{"formula": "interstitial H at the Σ3 (112)[1-10] symmetric tilt grain boundary in RuAl with the CsCl structure", "case": "ground-state solute position, one solute per 0.87 nm² of boundary", "xc": "r²SCAN", "remark": "the host has moments that may be an artifact", "distance from the H solute to the nearest Ru atom [Å]": 1.80, "distance from the H solute to the nearest Al atom [Å]": 2.03, "Bader charge of solute H [e]": -0.45, "Voronoi volume VV of solute H [Å³]": 7.8}
{"formula": "interstitial H at the coincidence interface of RuAl(110) with N-terminated TiN(111)", "case": "most energetically favourable site, 1 impurity atom per 1.64 nm², cell matching 13:21, misorientation 11.3°, strain on TiN 1.7%/-1.2%", "xc": "r²SCAN", "remark": "an idealized interface, with no sites tried inside the TiN", "distance from the H solute to the nearest Ru atom [Å]": 1.68, "distance from the H solute to the nearest Al atom [Å]": 1.82, "distance from the H solute to the nearest N atom [Å]": 2.15, "Bader charge of solute H [e]": -0.36, "Voronoi volume VV of solute H [Å³]": 7.9}
{"formula": "H at the coincidence interface of Ru(0001) with two sheets of graphene", "case": "most stable site, one solute atom per 0.82 nm², matched at 13:16 surface cells, rotated by 13.9°, graphene strained by -1% and -1%", "xc": "r²SCAN+rVV10", "remark": "an idealized interface, with no sites tried inside the graphene", "distance from the H solute to the nearest Ru atom [Å]": 1.81, "distance from the H solute to the nearest C atom [Å]": 2.22, "Bader charge of solute H [e]": -0.26, "Hirshfeld-projected local moment on the H impurity atom [μB]": 0.00, "Voronoi volume VV of solute H [Å³]": 9.5}